Computed values

With RPBE-D3//r2SCAN+rVV10, we obtain for SiH2I2 adsorbed on Ge(100)-(2×1), with one OH and one H on each dimer, and every OH on the same side of the row (coverage 0.78 per nm², reacted: split into SiO2H3I (with H2O2 from the surface, unbound), H (on Ge) and I (on Ge), 1 Si-H and 1 I-Si bonds opened) (remark: not checked against measurements; other products may be lower) a ΔE_ads, reactive, from the gas phase (exothermic < 0) of -2.46 eV.

With r2SCAN+rVV10, we obtain for adsorbed O3 on a GaN(0001) surface with H on 75% of the top Ga atoms (coverage 0.95 per nm², reacted: split into O2H (with H from the surface, on Ga) and OH (with H from the surface, on Ga), 1 O-O bond opened) (remark: not checked against measurements; the slab has an unscreened polarization field; other products may be lower) a ΔE_ads, reactive, from the gas phase (exothermic < 0) of -7.25 eV.

Calculations on AlEt3 adsorbed on fluorinated bixbyite In2O3(111), with 3.4 bridging F per nm² (coverage 0.56 per nm², reacted: its Al on 1 F and 1 O, rearranged, and in the adsorbate 1 Al-C bond opened and 1 C-C bond formed, and in the surface 1 In-F bond opened) with RPBE-D3//r2SCAN+rVV10 (remark: not checked against measurements; electrons probably enter the slab's conduction band, so it's sensitive to the cell and method; counts from the monomer, though the vapour can be largely dimers; other products may be lower) yield a ΔE_ads, reactive, from the gas phase (exothermic < 0) of -3.51 eV.